Calculated properties

Sr2CaO3 (space group P-3m1), neutral O vacancy (next to 6 Sr), under -2.4% of biaxial strain in the (0001) plane ({111} on the underlying cubic axes), 24-atom cell by r2SCAN0 -> calculated widest gap near the Fermi level 3.493 eV, calculated gap between filled and empty levels 1.974 eV
TiSi$_2$C$_3$ (space group #119) by DFT (r2SCAN) -> calculated widest gap near the Fermi level 1.116 eV, calculated gap between filled and empty levels 1.116 eV